DFT results

CaYCuTe₂S (Cmcm, orthorhombic) was studied in r²SCAN + SOC, where its spin splitting ΔEVB equals 0.00 meV, its k-linear spin-splitting coefficient of the valence band equals 0.00 eV Å, its conduction-band spin splitting Δc equals 0.00 meV and its conduction band spin splitting parameter αc equals 0.00 eV Å.
CaO₂ (C2/c, monoclinic) was studied in r²SCAN + SOC, where its r²SCAN energy gap with spin-orbit interaction equals 3.71 eV.
Within r²SCAN, La₅Ir₂Ag (I4/mcm, tetragonal) is found to have a bulk resistivity times mean free path along the axis where the product is largest of 25.5 ×10⁻¹⁶ Ω m² and a current spin polarization of -2 %.
Within r²SCAN+U, Na₂MnFeF₇ (Imma, orthorhombic) is found to have a local magnetic moment on Mn of 4.16 μB and a local magnetic moment on Fe of -4.05 μB.
Within r²SCAN, Ba5Ge2N6 (C2/c) is found to have a bulk modulus B of 68 GPa.
Cu₂CoCl₄ (I4̄2m, tetragonal) was studied in r²SCAN+U, where its magnitude of the Co quadrupole coupling constant equals 1.83 MHz, its highest ν_NQR(Co) equals 0.391 MHz, its electric field gradient Vzz at Cl equals -8.42 ×10²¹ V/m², its asymmetry parameter η of the Cl EFG tensor equals 0.34, its magnitude of the Cl quadrupole coupling constant equals 16.6 MHz and its highest ν_NQR(Cl) equals 8.48 MHz.
Within r²SCAN, CoZn₄ (I4/m, tetragonal) is found to have a magnetic moment of 0.20 μB per atom.
Within r²SCAN, the 119Sn Mössbauer spectrum of Ba3Ag4Sn4 (Immm) is found to have an average Mössbauer isomer shift (IS) referenced to CaSnO₃ or SnO₂ of 1.98 mm/s.
CaRhIrO6 (P-31c) was studied in r²SCAN, where its energy separation to the next valence band of the same spin equals 0.00 eV.
Within r²SCAN, 193Ir Mössbauer spectroscopy of IrPtZn₆ (Pmm2, orthorhombic) is found to have an Ir IS vs. Ir metal of -0.45 mm/s.
LaMg2SnGe (I4mm) was studied in r²SCAN, where its volume per atom equals 24.6 Å³ per atom.
Within r²SCAN, Ni5GaP (P4/mmm) is found to have a CIELAB lightness L* of 82, a CIELAB a* of -1, a color parameter b* of 5 and a chroma C* of 5.
Within r²SCAN, BaRhSn₄ (Cmcm, orthorhombic) is found to have a Bader partial charge averaged over Ba sites of 1.18 e, a Bader partial charge averaged over Rh sites of -0.99 e and a Bader partial charge averaged over Sn sites of -0.05 e.
Within r²SCAN+U, Li₂TlCoO₄ (I4̄2m, tetragonal) is found to have an energy above hull (E_hull) of 103 meV/atom, a density of 6.03 g/cm^3 and a spin-orbit-corrected formation energy per atom of -1.415 eV per atom.
Within r²SCAN+U, LiTlPuCl5 (C2/c) is found to have a fully spin-polarised energy range at the top of the valence band of 1.19 eV and a CBM offset between the two spin channels of 1.67 eV.
Ca₂LaNi₂Pt₇ (R3̄m, rhombohedral) was studied in r²SCAN, where its magnetic moment equals 0.00 μB per atom.
TbRu₂Ge₂ (I4/mmm, tetragonal) was studied in r²SCAN, where its spectral reflectance R(λ) at 450 nm equals 41 %, its spectral reflectance R(λ) at 550 nm equals 44 %, its spectral reflectance R(λ) at 633 nm equals 47 % and its spectral reflectance R(λ) at 650 nm equals 47 %.
C7H4OCl2 (P21) was studied in r²SCAN+rVV10, where its modulus of rigidity equals 4.3 GPa, its modulus of elasticity equals 11.6 GPa, its lateral contraction ratio ν equals 0.35, its density equals 1.72 g/cm^3, its bulk modulus under hydrostatic loading equals 12.0 GPa and its universal anisotropy factor AU equals 7.3.
Within r²SCAN, TiAl₃C₃ (P6₃/mmc, hexagonal) is found to have an electric field gradient Vzz at Ti of -1.00 ×10²¹ V/m², an asymmetry parameter η of the Ti EFG tensor of 0.00, a magnitude of the Ti quadrupole coupling constant of 5.96 MHz and a highest ν_NQR(Ti) of 1.28 MHz.
Sc₅HfC₄ (C2/m, monoclinic) was studied in r²SCAN, where its 46 component of the elastic stiffness tensor in Voigt notation equals -5.0 GPa.
CaCo₂Ga₂ (P4/nmm, tetragonal) was studied in r²SCAN, where its Ca 3d partial density of states at the Fermi level per eV per Ca atom equals 0.24, its Co 3d partial density of states at the Fermi level per eV per Co atom equals 0.81, its Ga 4s partial density of states at the Fermi level per eV per Ga atom equals 0.050 and its Ga 4p partial density of states at the Fermi level per eV per Ga atom equals 0.23.
Within HSE, monoclinic ReO2 (P21/c) is found to have a maximum absolute local magnetic moment on Re (atomic-sphere integration) of 0.92 μB.
Within r²SCAN, Sc₂Ni₂Ge (C2/c, monoclinic) is found to have a mean Bader atomic volume of scandium of 11.2 Å^3, a mean Bader atomic volume of nickel of 17.3 Å^3 and a mean Bader atomic volume of germanium of 20.9 Å^3.
Within r²SCAN+rVV10, AgMnTe₂ (Ibam, orthorhombic) is found to have a distance between the nearest manganese and tellurium atoms of 2.68 Å and a distance between the nearest silver and tellurium atoms of 2.84 Å.
Within r²SCAN, Y2CTe (R3m) is found to have an interband absorption onset energy of 0.57 eV, a total solar absorptance of an opaque surface of 65 %, a visible light transmittance of a 10 nm film of 48 %, a width of the hyperbolic region of 0.00 eV and an average interband dielectric loss factor ε″ over the 800–2500 nm band of 5.5.
YAgTe₂ (R3̄m, rhombohedral) was studied in r²SCAN shifted to the HSE06 gap + SOC, where its refractive index at 589 nm (E ⊥ c) equals 2.83 and its index of refraction along c at a wavelength of 589 nm equals 3.09.
Within r²SCAN, Sc₈CoAg₂ (C2/m, monoclinic) is found to have a bulk modulus under hydrostatic loading of 69.6 GPa.
half-Heusler LiInSn (F4̄3m, cubic) was studied in r²SCAN, where its plasma frequency ωp equals 1.21 eV, its r.m.s. Fermi speed equals 5.75 ×10⁵ m/s and its λ × ρ0 equals 201 ×10⁻¹⁶ Ω m².
Within r²SCAN, Cu₂Au₃Al (Cmmm, orthorhombic) is found to have a small-sphere absorption in water over the 400–700 nm range of 25 μm²/μm³ and a small-sphere absorption in water over the 700–1350 nm range of 1.2 μm²/μm³.
Mg₄RhIrIn₂ (P6̄m2, hexagonal) was studied in r²SCAN, where its DOS at the Fermi level equals 0.51 per eV per atom.
IrAu₂Zn₃ (Cmmm, orthorhombic) was studied in r²SCAN, where its plasma frequency ωp equals 5.87 eV, its r.m.s. Fermi speed equals 9.19 ×10⁵ m/s, its λ × ρ0 equals 13.9 ×10⁻¹⁶ Ω m², its minimum plasma energy ħω_p equals 5.33 eV, its maximum Drude plasma frequency equals 6.73 eV and its resistivity–mean free path product along the best axis equals 11.0 ×10⁻¹⁶ Ω m².
Within r²SCAN+U, Li₄CuNi₃O₈ (C2/m, monoclinic) is found to have an E_f of -1.44 eV per atom.